- Cs$_2$Li$_2$NiPdSe$_4$ [#25]: MGGAC calculated band gap 1.07 eV